Formula; Case; Method; Remark; Result
SiO2 (amorphous, surface OH: 4.1 nm⁻²); "band of the O-H stretch of hydrogen-bonded OH bonded to Si (the higher in wavenumber of 2 such; one mode per cell) at the reacting site before the step O-H* + O-SiH3* → (O)2SiH2* + H2 (earlier: SiH3(NiPr2) binds at O-H and loses NiPr2 as HNiPr2), 1.5 nm² cell"; rev-vdW-DF2; "such values missed their lab check in r2SCAN+rVV10; one small patch, and a learned potential made the glass"; harm. freq. 3511 1/cm
bare Rh(111) slab; "surface Rh atom (bonded to 9 Rh, and to C of the adsorbate; 0.1 Å above the adsorbate-free surface's top heavy atom) beside intact adsorbed Ru(EtCp)2, coverage 1.01 per nm²"; r2SCAN on r2SCAN+rVV10 geometries; partly dissociated, with a bond stretched by over 18%; "Bader effective charge of rhodium in the ground state 0.07 e; QTAIM charge of Rh in the presence of the core hole, including the hole's charge -0.06 e"